Formula & Space group & System & Functional & Mean atomic volume [A^3/atom] \\
\hline
orthorhombic AlWMo & Cmcm & - & r²SCAN & 15 \\
tetragonal PbS$_{2}$ & I4/mcm & [100] axis strained uniaxially by +2.4% & r2SCAN+SOC & 24 \\
monoclinic Ag$_{2}$Pd$_{4}$Sr$_{3}$Ba & C2 & - & PET-OMAD-S (machine-learned potential) & 24 \\
tetragonal AlHfC$_{2}$ & P4/mmm & - & PET-OMAD-S (machine-learned potential) & 11 \\